Relaxed structures from a DFT study of interstitial H near the interface of SiO2 on the polar faces of Al0.25Ga0.75N

They can include metastable forms and reference structures, such as a clean host or a free molecule. Learned potentials proposed many of the starting structures, and made any amorphous part.

A periodic cell (Al20Ga59H7N75O73Si33, charge +1), relaxed in r2SCAN:
267
Lattice="11.4786 0 0 -0.4415 11.4701 0 0.8757 -0.6175 24.9292" pbc="T T T"
N 2.305 8.836 0.425
N 8.492 7.19 0.472
N 4.637 11.062 0.627
N 9.408 4.161 0.658
N 6.247 4.899 0.726
N 3.303 5.72 0.707
N 0.161 6.446 0.686
N 5.422 7.942 0.665
N 1.915 0.42 0.828
N 7.236 1.905 0.849
N 1.044 3.398 0.831
N 10.758 9.57 0.824
N 7.791 10.348 0.812
N 10.399 1.135 0.899
N 4.136 2.687 0.913
Ga 8.042 5.413 1.245
Ga 10.298 7.717 1.223
Ga 4.088 9.28 1.236
Ga 3.751 0.854 1.343
Ga 11.159 4.701 1.331
Ga 1.919 7.028 1.261
Ga 7.227 8.529 1.297
Al 1.059 10.066 1.268
Ga 6.823 0.099 1.389
Al 0.616 1.659 1.441
Ga 9.033 2.397 1.389
Ga 2.794 3.978 1.419
Al 5.026 6.18 1.369
Al 9.497 10.863 1.425
Ga 5.917 3.174 1.483
N 8.043 5.457 3.225
N 1.98 7.02 3.241
N 10.283 7.729 3.197
N 7.167 8.497 3.24
N 4.113 9.232 3.217
N 1.112 9.993 3.18
N 6.786 0.097 3.311
N 3.737 0.863 3.286
N 0.642 1.648 3.301
N 8.987 2.411 3.328
N 2.82 4.003 3.345
N 11.179 4.695 3.27
N 5.016 6.228 3.263
N 9.453 10.804 3.293
N 5.917 3.213 3.39
Ga 1.954 0.333 3.881
Ga 10.337 1.132 3.924
Ga 4.133 2.667 3.949
Ga 1.041 3.441 3.939
Ga 9.402 4.217 3.917
Al 6.329 4.984 3.913
Al 3.271 5.757 3.902
Ga 0.17 6.488 3.869
Ga 8.524 7.231 3.884
Al 5.435 7.994 3.865
Al 2.385 8.767 3.879
Ga 10.79 9.509 3.855
Ga 7.677 10.279 3.922
Ga 4.583 11.026 3.927
Ga 7.224 1.889 3.967
N 1.946 0.349 5.818
N 6.333 4.982 5.804
N 3.241 5.766 5.8
N 0.194 6.46 5.838
N 8.532 7.255 5.834
N 5.424 8.036 5.771
N 2.412 8.748 5.8
N 10.785 9.522 5.8
N 10.329 1.123 5.853
N 7.201 1.85 5.896
N 4.124 2.66 5.879
N 1.004 3.453 5.866
N 9.45 4.223 5.86
N 7.634 10.318 5.87
N 4.607 11.016 5.881
Al 11.191 4.706 6.448
Al 1.935 6.992 6.418
Ga 9.444 10.791 6.446
Al 6.775 0.098 6.482
Ga 3.707 0.851 6.479
Ga 0.625 1.633 6.472
Ga 8.992 2.408 6.455
Ga 5.907 3.199 6.49
Ga 2.788 3.97 6.454
Ga 8.088 5.472 6.511
Ga 5.019 6.255 6.5
Ga 10.312 7.752 6.453
Ga 7.185 8.513 6.495
Al 4.149 9.262 6.451
Ga 1.065 10.039 6.455
N 11.192 4.678 8.331
N 1.937 6.971 8.317
N 6.768 0.117 8.375
N 3.68 0.896 8.429
N 0.659 1.588 8.412
N 8.986 2.394 8.371
N 5.873 3.237 8.44
N 2.818 3.929 8.386
N 10.287 7.78 8.399
N 4.185 9.24 8.361
N 1.077 10.104 8.418
N 9.45 10.778 8.379
N 8.043 5.452 8.461
N 5.068 6.255 8.492
N 7.143 8.489 8.457
Al 4.124 2.687 8.941
Ga 0.127 6.472 8.943
Ga 2.389 8.768 8.919
Al 1.965 0.38 9.047
Ga 10.319 1.113 8.974
Ga 7.216 1.918 9.022
Ga 1.039 3.403 9.036
Ga 9.426 4.176 9.017
Ga 3.281 5.696 9.031
Ga 7.668 10.291 8.996
Ga 4.567 11.052 9.024
Al 6.328 4.961 9.133
Ga 8.526 7.247 9.1
Al 5.43 8.017 9.149
Ga 10.786 9.545 9.072
N 4.091 2.738 10.776
N 10.309 1.13 10.877
N 9.44 4.113 10.927
N 0.162 6.497 10.867
N 2.368 8.697 10.857
N 7.702 10.298 10.912
N 1.998 0.401 10.998
N 7.26 1.923 10.973
N 1 3.321 10.98
N 3.209 5.732 11.015
N 8.547 7.247 11.04
N 4.536 11.032 11.009
N 6.32 4.941 11.096
N 5.351 8.087 11.14
N 10.834 9.586 11.07
Al 1.882 6.963 11.193
Ga 6.798 0.118 11.509
Ga 3.812 1.012 11.51
Ga 11.204 4.681 11.524
Ga 9.441 10.84 11.531
Al 0.558 1.553 11.562
Al 9.026 2.379 11.555
Ga 5.824 3.09 11.574
Ga 1.182 10.062 11.563
Ga 2.755 3.902 11.653
Ga 8.167 5.414 11.663
Ga 10.338 7.749 11.742
Ga 7.228 8.543 11.673
Al 3.953 9.346 11.66
Ga 4.979 6.225 11.8
O 5.065 1.97 13.026
O 2.706 9.757 13.117
O 11.722 0.98 13.184
O 9.306 2.144 13.249
H 2.807 3.797 13.173
O 6.93 -0.089 13.28
O 11.382 5.136 13.268
H 10.548 7.863 13.256
O 8.684 5.248 13.383
O 7.554 8.905 13.441
O 4.964 6.056 13.63
O 9.096 11.045 13.709
Si 10.298 1.094 13.951
Si 7.52 10.402 14.011
Si 10.075 5.235 14.193
Si 5.192 2.265 14.635
O 3.229 7.69 14.648
Si 2.991 9.278 14.692
O 6.359 3.416 14.764
Si 4.118 6.36 14.967
O 4.389 10.015 14.977
O 3.716 2.692 15.146
O 10.147 4.01 15.244
O 10.078 6.557 15.173
O 2.994 5.214 15.261
O 10.608 1.454 15.496
O 6.955 10.473 15.537
O 5.616 1.009 15.553
O 1.141 3.226 15.704
Si 2.68 3.729 15.826
O 1.839 9.566 15.801
Si 5.415 10.914 15.836
O 7.733 5.588 15.894
Si 11.051 2.946 16.02
Si 7.099 4.075 16.059
O 5.028 6.596 16.333
Si 8.927 6.667 16.284
O 8.6 8.263 16.524
O 8.107 3.003 16.737
O 10.858 9.7 16.669
O 5.902 4.274 17.143
Si 0.918 9.411 17.142
O 2.977 3.749 17.4
Si 9.409 9.398 17.362
O 5.026 10.586 17.369
O 10.595 3.033 17.589
Si 5.569 5.774 17.657
O 9.448 6.184 17.744
O 8.497 10.721 17.677
O 1.021 7.949 17.887
Si 9.035 2.966 18.075
O 1.415 10.54 18.225
O 6.895 6.288 18.493
Si 3.108 4.618 18.732
O 4.364 5.644 18.722
Si 5.346 -0.426 18.893
O 8.81 1.59 18.887
O 1.797 5.547 18.926
Si 8.406 5.784 18.921
O 9.821 8.919 18.861
Si 8.421 0.043 19.007
O 4.455 0.928 19.033
O 8.552 4.169 19.065
Si 1.344 7.067 19.236
O 6.846 -0.051 19.382
Si 1.642 -0.366 19.741
O 3.363 3.456 19.828
O 4.389 9.788 19.8
O 2.079 1.18 19.947
Si 3.55 1.871 20.016
O 2.575 7.817 19.978
O 11.14 10.904 20.149
O 11.554 6.885 20.247
Si 9.927 9.847 20.193
O 8.88 6.504 20.288
O 8.621 10.787 20.316
Si 3.206 9.111 20.696
O 2.075 10.262 20.811
Si 10.173 7.126 21.043
O 10.053 8.722 21.325
H 6.663 -0.251 21.374
O 4.358 1.838 21.431
O 5.936 -0.253 22.028
O 3.626 8.69 22.217
Si 5.267 1.206 22.554
O 10.101 6.47 22.557
O 6.1 8.651 23.137
O 5.336 4.13 23.24
O 11.483 4.278 23.245
O 1.571 7.289 23.206
O 6.481 1.927 23.302
O 8.787 4.082 23.34
O 2.758 4.678 23.336
O 10.234 1.909 23.357
O 7.4 6.263 23.377
O 8.185 -0.569 23.506
O 1.624 0.885 23.462
O 4.693 6.584 23.499
Si 2.695 8.366 23.534
O 8.71 8.351 23.548
O 4.24 0.447 23.605
O 10.338 10.38 23.567
Ga 7.035 3.755 23.718
Ga 1.195 5.559 23.665
Si 8.958 6.766 23.666
O 1.967 9.835 23.666
Ga 6.024 10.34 23.676
Si 10.22 3.457 23.769
Si 4.205 5.06 23.84
Si 6.145 7.239 23.821
Ga 11.34 0.605 23.854
Si 2.751 -0.096 24.002
Si 8.876 9.88 23.97
H 1.95 2.781 24.735
H 11.583 9.041 24.732
H 8.086 1.25 24.754
H 5.101 2.123 24.831

A periodic cell (Al20Ga59H7N75O73Si33, charge +1), relaxed in r2SCAN:
267
Lattice="11.4786 0 0 -0.4415 11.4701 0 0.8757 -0.6175 24.9292" pbc="T T T"
N 8.469 7.116 0.448
N 2.286 8.845 0.434
N 4.614 11.032 0.559
N 9.407 4.152 0.716
N 6.244 4.87 0.744
N 3.278 5.708 0.717
N 0.155 6.446 0.698
N 5.399 7.909 0.652
N 1.869 0.422 0.839
N 1.025 3.391 0.842
N 10.747 9.553 0.82
N 7.795 10.27 0.798
N 10.352 1.123 0.898
N 7.222 1.877 0.852
N 4.127 2.683 0.944
Ga 10.281 7.703 1.221
Ga 4.073 9.283 1.229
Ga 6.79 0.051 1.333
Ga 3.729 0.834 1.305
Ga 8.03 5.384 1.329
Ga 1.909 7.037 1.277
Ga 7.216 8.463 1.27
Al 1.042 10.071 1.274
Al 0.577 1.651 1.445
Ga 9.004 2.372 1.422
Ga 2.776 3.96 1.435
Ga 11.17 4.704 1.364
Al 5.001 6.153 1.381
Al 9.484 10.839 1.426
Ga 5.902 3.135 1.505
N 10.263 7.713 3.195
N 7.154 8.464 3.222
N 4.103 9.213 3.21
N 1.096 9.98 3.185
N 6.773 0.07 3.275
N 3.724 0.841 3.269
N 0.616 1.637 3.306
N 8.97 2.395 3.35
N 11.168 4.686 3.293
N 8.028 5.435 3.269
N 5.003 6.204 3.269
N 1.967 7.009 3.252
N 9.437 10.786 3.29
N 5.907 3.192 3.405
N 2.803 3.988 3.359
Ga 1.942 0.323 3.877
Ga 10.322 1.11 3.937
Ga 9.395 4.194 3.946
Al 6.308 4.96 3.94
Al 3.255 5.74 3.914
Ga 0.157 6.48 3.885
Ga 8.511 7.22 3.903
Al 5.423 7.976 3.865
Al 2.374 8.757 3.884
Ga 10.777 9.495 3.86
Ga 7.657 10.256 3.908
Ga 4.571 11.011 3.917
Ga 7.206 1.856 3.971
Ga 4.116 2.641 3.95
Ga 1.027 3.423 3.955
N 1.936 0.335 5.816
N 6.321 4.965 5.823
N 3.23 5.752 5.809
N 0.183 6.448 5.848
N 8.522 7.241 5.846
N 5.414 8.02 5.771
N 2.403 8.735 5.803
N 10.774 9.507 5.802
N 10.318 1.104 5.862
N 7.189 1.828 5.898
N 4.113 2.641 5.881
N 0.993 3.438 5.878
N 9.441 4.207 5.879
N 7.621 10.3 5.86
N 4.599 11.001 5.874
Al 1.926 6.98 6.427
Al 6.765 0.078 6.487
Ga 3.698 0.833 6.484
Ga 0.616 1.615 6.481
Ga 8.98 2.388 6.467
Ga 5.896 3.176 6.499
Ga 2.78 3.953 6.463
Al 11.184 4.692 6.463
Ga 8.078 5.458 6.527
Ga 5.007 6.242 6.514
Ga 10.303 7.741 6.468
Ga 7.173 8.501 6.504
Al 4.14 9.249 6.454
Ga 1.055 10.027 6.46
Ga 9.43 10.772 6.453
N 11.187 4.666 8.342
N 1.931 6.958 8.322
N 6.764 0.101 8.379
N 3.675 0.881 8.433
N 0.652 1.572 8.418
N 8.979 2.379 8.38
N 5.867 3.221 8.446
N 2.814 3.915 8.394
N 10.28 7.768 8.409
N 4.18 9.228 8.365
N 1.07 10.09 8.421
N 9.441 10.762 8.384
N 8.038 5.44 8.473
N 5.061 6.242 8.501
N 7.136 8.477 8.462
Ga 2.382 8.754 8.928
Ga 10.312 1.096 8.984
Ga 7.21 1.902 9.034
Al 4.119 2.671 8.95
Ga 1.034 3.387 9.045
Ga 9.42 4.161 9.028
Ga 3.273 5.682 9.042
Ga 0.123 6.462 8.952
Ga 7.662 10.278 9.011
Ga 4.564 11.038 9.035
Al 1.96 0.365 9.056
Al 6.322 4.946 9.142
Ga 8.518 7.237 9.113
Ga 10.781 9.535 9.086
Al 5.424 8.006 9.158
N 4.09 2.724 10.785
N 10.306 1.115 10.885
N 9.437 4.101 10.937
N 0.158 6.487 10.873
N 2.365 8.683 10.863
N 7.7 10.288 10.926
N 1.997 0.387 11.002
N 7.26 1.912 10.98
N 0.998 3.307 10.987
N 3.205 5.719 11.025
N 4.538 11.022 11.021
N 6.321 4.929 11.1
N 8.541 7.241 11.05
N 5.348 8.078 11.147
N 10.833 9.577 11.082
Al 1.878 6.951 11.209
Ga 6.799 0.11 11.53
Ga 3.809 1 11.519
Ga 11.203 4.669 11.528
Al 0.556 1.537 11.569
Al 9.026 2.366 11.566
Ga 5.824 3.079 11.588
Ga 1.184 10.051 11.588
Ga 9.439 10.829 11.553
Ga 2.753 3.888 11.664
Ga 8.166 5.405 11.671
Ga 7.223 8.537 11.694
Al 3.949 9.336 11.664
Ga 4.98 6.213 11.804
Ga 10.335 7.739 11.751
O 5.079 1.974 13.039
O 2.68 9.765 13.11
O 11.724 0.953 13.187
H 2.802 3.777 13.182
O 6.955 -0.068 13.299
O 9.317 2.13 13.258
O 11.404 5.138 13.265
H 10.544 7.856 13.264
O 8.707 5.262 13.384
O 7.539 8.91 13.461
O 4.994 6.04 13.629
O 9.101 11.033 13.739
Si 10.307 1.081 13.967
Si 7.516 10.405 14.045
Si 10.098 5.239 14.193
Si 5.218 2.276 14.649
O 3.271 7.706 14.605
Si 3.018 9.291 14.68
O 6.396 3.418 14.766
O 4.416 10.045 14.902
Si 4.141 6.369 14.957
O 3.746 2.724 15.154
O 10.161 4.002 15.227
O 3.002 5.24 15.245
O 10.117 6.555 15.177
O 10.634 1.458 15.504
O 5.627 1.021 15.571
O 6.942 10.477 15.569
O 1.163 3.238 15.681
Si 2.696 3.755 15.82
O 1.914 9.571 15.829
O 7.765 5.603 15.896
Si 5.394 10.918 15.851
Si 11.077 2.955 16.014
Si 7.13 4.087 16.06
O 5.047 6.61 16.324
Si 8.964 6.681 16.284
O 8.66 8.282 16.516
O 8.138 3.023 16.747
O 10.943 9.679 16.65
O 5.925 4.292 17.133
Si 0.991 9.419 17.167
Si 9.492 9.41 17.346
O 4.905 10.56 17.344
O 2.974 3.794 17.392
O 10.633 3.071 17.582
Si 5.59 5.789 17.65
O 8.63 10.76 17.633
O 9.477 6.199 17.749
O 1.103 7.961 17.918
Si 9.076 2.983 18.078
O 1.453 10.56 18.25
O 6.919 6.3 18.486
Si 3.137 4.63 18.74
O 4.388 5.665 18.715
O 9.9 8.928 18.848
Si 5.384 -0.445 18.888
O 8.888 1.608 18.888
Si 8.428 5.797 18.915
Si 8.483 0.056 18.958
O 1.833 5.558 18.98
O 4.49 0.902 19.081
O 8.587 4.185 19.073
O 6.908 -0.054 19.172
Si 1.4 7.086 19.274
Si 1.704 -0.349 19.772
O 3.411 3.458 19.809
O 4.467 9.75 19.797
O 2.124 1.199 19.987
O 2.618 7.825 20.042
Si 3.61 1.877 20.053
Si 9.971 9.863 20.179
O 11.208 10.891 20.201
O 8.894 6.517 20.29
O 11.584 6.916 20.261
O 8.668 10.798 20.271
Si 3.286 9.13 20.72
O 2.162 10.287 20.827
Si 10.193 7.146 21.034
O 10.039 8.735 21.322
O 4.413 1.919 21.457
O 5.794 -0.255 22.107
O 3.674 8.697 22.258
O 10.125 6.456 22.535
Si 5.274 1.183 22.577
H 7.841 8.361 22.872
O 6.224 8.574 23.069
O 5.312 4.17 23.24
O 1.551 7.342 23.221
O 6.511 1.966 23.329
O 11.518 4.287 23.296
O 2.729 4.688 23.331
O 7.318 6.201 23.335
O 10.114 1.986 23.399
O 8.65 8.273 23.448
O 1.506 0.899 23.485
O 8.877 4.405 23.495
O 4.627 6.604 23.52
Si 2.692 8.412 23.539
Ga 5.98 10.327 23.524
O 7.74 10.838 23.53
Si 8.949 6.247 23.633
O 1.997 9.893 23.647
O 10.327 10.352 23.577
O 4.112 0.713 23.7
Ga 1.207 5.612 23.678
Ga 6.973 3.743 23.767
Si 6.096 7.194 23.827
Ga 11.232 0.621 23.853
Si 10.268 3.507 23.862
Si 4.167 5.065 23.852
Si 2.703 -0.02 24.006
Si 8.877 9.838 23.983
H 1.931 2.779 24.746
H 11.586 9.024 24.727
H 8.059 1.249 24.756
H 5.063 2.113 24.86

A periodic cell (Al20Ga59H7N75O73Si33, charge +1), relaxed in r2SCAN:
267
Lattice="11.4786 0 0 -0.4415 11.4701 0 0.8757 -0.6175 24.9292" pbc="T T T"
N 8.511 7.193 0.47
N 4.595 10.978 0.536
N 5.389 7.847 0.572
N 2.271 8.815 0.558
N 9.384 4.143 0.66
N 6.235 4.889 0.736
N 3.246 5.73 0.75
N 0.143 6.428 0.683
N 7.201 1.876 0.819
N 1.015 3.376 0.83
N 10.739 9.555 0.835
N 7.769 10.309 0.817
N 1.859 0.4 0.868
N 10.364 1.119 0.915
N 4.12 2.677 0.941
Ga 10.295 7.71 1.246
Ga 4.067 9.218 1.233
Ga 6.766 0.055 1.327
Ga 3.718 0.819 1.299
Ga 11.137 4.684 1.334
Ga 8.036 5.406 1.252
Ga 7.187 8.485 1.269
Al 1.035 10.054 1.292
Ga 8.998 2.375 1.392
Ga 2.759 3.946 1.429
Al 5 6.148 1.396
Ga 1.856 7.044 1.353
Al 9.476 10.841 1.434
Al 0.581 1.64 1.461
Ga 5.901 3.151 1.482
N 8.025 5.441 3.224
N 10.266 7.711 3.211
N 7.136 8.467 3.216
N 4.105 9.197 3.217
N 1.084 9.976 3.212
N 6.755 0.074 3.267
N 3.721 0.833 3.264
N 0.615 1.635 3.317
N 8.959 2.391 3.328
N 11.157 4.678 3.274
N 4.993 6.202 3.275
N 1.948 6.995 3.298
N 9.429 10.782 3.298
N 5.903 3.194 3.387
N 2.797 3.984 3.351
Ga 1.938 0.317 3.882
Ga 10.312 1.112 3.929
Ga 4.115 2.636 3.938
Ga 9.38 4.195 3.922
Al 6.313 4.96 3.922
Al 3.248 5.73 3.926
Ga 0.137 6.464 3.903
Ga 8.502 7.216 3.887
Al 5.416 7.97 3.878
Al 2.367 8.754 3.896
Ga 10.771 9.495 3.874
Ga 7.645 10.259 3.902
Ga 4.564 11.002 3.916
Ga 7.198 1.858 3.959
Ga 1.017 3.424 3.952
N 1.933 0.334 5.821
N 6.32 4.961 5.809
N 3.228 5.743 5.816
N 8.513 7.239 5.835
N 5.409 8.013 5.778
N 2.399 8.731 5.813
N 10.765 9.504 5.813
N 10.31 1.104 5.857
N 7.183 1.826 5.888
N 4.109 2.638 5.872
N 0.987 3.437 5.876
N 9.434 4.204 5.862
N 0.173 6.44 5.86
N 7.612 10.298 5.855
N 4.593 10.996 5.874
Al 1.921 6.973 6.429
Ga 9.421 10.772 6.449
Al 6.759 0.076 6.482
Ga 3.694 0.831 6.481
Ga 0.608 1.614 6.476
Ga 8.972 2.388 6.458
Ga 5.892 3.175 6.491
Ga 2.775 3.946 6.463
Al 11.174 4.685 6.463
Ga 8.074 5.454 6.519
Ga 5.007 6.234 6.513
Ga 10.292 7.737 6.467
Ga 7.17 8.498 6.502
Al 4.136 9.244 6.457
Ga 1.049 10.024 6.461
N 11.179 4.658 8.342
N 1.927 6.951 8.324
N 6.759 0.099 8.374
N 3.671 0.878 8.432
N 0.646 1.569 8.414
N 8.974 2.378 8.373
N 5.863 3.219 8.441
N 2.809 3.909 8.394
N 10.273 7.764 8.408
N 4.176 9.223 8.366
N 1.063 10.085 8.42
N 9.434 10.761 8.381
N 8.034 5.437 8.467
N 5.059 6.237 8.501
N 7.132 8.474 8.46
Al 4.116 2.668 8.95
Ga 0.115 6.456 8.948
Ga 2.377 8.749 8.922
Al 1.953 0.36 9.047
Ga 10.305 1.095 8.978
Ga 7.207 1.9 9.029
Ga 1.029 3.383 9.044
Ga 9.413 4.158 9.029
Ga 3.271 5.676 9.041
Ga 7.657 10.275 9.009
Ga 4.561 11.034 9.03
Al 6.321 4.942 9.141
Ga 8.512 7.233 9.112
Ga 10.774 9.531 9.08
Al 5.421 8.001 9.156
N 4.089 2.719 10.786
N 10.302 1.113 10.88
N 9.434 4.097 10.938
N 0.152 6.483 10.868
N 2.36 8.677 10.854
N 7.695 10.286 10.924
N 1.99 0.379 10.993
N 7.259 1.909 10.975
N 0.996 3.302 10.987
N 3.204 5.714 11.027
N 8.536 7.238 11.049
N 4.535 11.017 11.018
N 6.321 4.926 11.1
N 5.345 8.074 11.143
N 10.826 9.572 11.076
Al 1.873 6.944 11.199
Ga 6.796 0.11 11.528
Ga 3.799 0.99 11.493
Ga 11.201 4.666 11.527
Ga 9.435 10.827 11.547
Al 0.552 1.532 11.563
Al 9.024 2.362 11.566
Ga 5.827 3.078 11.59
Ga 1.178 10.042 11.575
Ga 2.75 3.883 11.667
Ga 8.166 5.404 11.677
Ga 10.33 7.734 11.748
Ga 7.22 8.535 11.692
Al 3.944 9.327 11.659
Ga 4.98 6.211 11.805
O 5.111 2.006 13.048
O 2.686 9.738 13.098
O 11.724 0.941 13.179
H 2.801 3.772 13.185
O 6.955 -0.067 13.298
O 9.322 2.128 13.258
O 11.418 5.144 13.26
H 10.541 7.854 13.26
O 8.723 5.276 13.388
O 7.535 8.909 13.459
O 5.013 6.052 13.632
O 9.099 11.033 13.747
Si 10.312 1.078 13.967
Si 7.513 10.404 14.045
Si 10.116 5.246 14.194
Si 5.25 2.307 14.654
O 3.331 7.731 14.657
Si 3.023 9.306 14.678
O 6.426 3.447 14.785
O 4.388 10.116 14.901
Si 4.183 6.378 14.976
O 3.778 2.746 15.163
O 10.185 4.003 15.221
O 10.141 6.556 15.187
O 3.029 5.26 15.255
O 10.66 1.463 15.498
O 5.673 1.059 15.578
O 6.93 10.47 15.566
O 1.195 3.25 15.68
Si 2.724 3.774 15.825
O 1.883 9.577 15.792
Si 5.395 10.952 15.848
O 7.803 5.59 15.923
Si 11.108 2.96 16.006
Si 7.17 4.077 16.089
O 5.101 6.589 16.34
Si 8.992 6.677 16.298
O 8.646 8.271 16.51
O 10.914 9.679 16.633
O 8.179 3.003 16.76
Si 0.968 9.426 17.133
O 5.979 4.278 17.179
Si 9.468 9.408 17.336
O 4.893 10.609 17.342
O 3.007 3.817 17.399
O 10.678 3.078 17.577
O 8.605 10.757 17.627
Si 5.646 5.783 17.675
O 9.52 6.215 17.764
O 1.099 7.977 17.893
Si 9.128 2.976 18.086
O 1.429 10.569 18.207
O 6.971 6.297 18.521
Si 3.167 4.665 18.74
O 4.441 5.671 18.741
O 9.871 8.915 18.835
Si 5.372 -0.354 18.871
O 8.964 1.6 18.9
Si 8.487 5.794 18.938
Si 8.477 0.071 18.951
O 1.88 5.615 18.962
O 6.895 0.056 19.141
O 4.469 0.987 19.066
O 8.639 4.181 19.075
Si 1.432 7.135 19.258
Si 1.645 -0.316 19.711
O 2.027 1.248 19.845
O 3.393 3.499 19.831
O 4.461 9.865 19.809
Si 3.508 1.902 20.013
O 2.635 7.911 20.016
O 11.152 10.913 20.138
Si 9.939 9.858 20.159
O 8.967 6.491 20.324
O 11.637 6.94 20.264
O 8.61 10.759 20.261
Si 3.267 9.229 20.706
O 2.12 10.368 20.795
Si 10.257 7.158 21.048
O 10.064 8.746 21.31
O 4.141 1.829 21.496
O 5.895 -0.108 22.121
O 3.718 8.826 22.222
Si 5.136 1.228 22.576
O 10.242 6.523 22.59
H 7.131 8.473 22.614
O 6.211 8.41 22.938
O 1.683 7.248 23.193
O 6.086 2.351 23.281
O 8.798 4.059 23.316
O 11.504 4.232 23.264
O 2.791 4.635 23.317
O 7.566 6.282 23.299
O 1.577 0.783 23.446
O 10.205 1.884 23.371
O 5.607 5.115 23.395
O 8.723 8.367 23.492
Ga 5.902 10.322 23.514
O 7.663 10.788 23.508
Ga 1.179 5.556 23.649
O 4.313 6.937 23.633
Si 2.878 8.26 23.563
O 10.311 10.376 23.587
O 4.142 0.581 23.747
Ga 7.042 3.884 23.728
Si 9.066 6.8 23.668
Si 6.078 6.899 23.737
O 2.088 9.746 23.744
Si 10.216 3.432 23.774
Ga 11.317 0.59 23.87
Si 4.063 5.294 23.943
Si 2.723 -0.15 24.033
Si 8.862 9.878 23.996
H 8.081 1.249 24.724
H 1.926 2.742 24.734
H 11.6 9.017 24.741
H 5.086 2.125 24.857
